First-principles data

When the removal of one surface atom as ZnF2(g) on rearranged form of amorphous InGaZnO4 with OH, after adsorbing 6.9 HF per nm² (1.16 nm² cell) is calculated with RPBE//r2SCAN+rVV10 (remark: not checked against measurements; a rebuilt layer, which a real surface needn't reach; an upper bound; one patch of a glass that a learned potential made), the removal energy (at the easiest site found, with any ligands taken from the surface) is 1.33 eV.